1. CaSbO2Cl [P21/m], -1% biaxial strain in the (001) plane: r²SCAN (remark: without LO-TO splitting) maximum zone-center phonon frequency (no LO-TO splitting) 650 cm^-1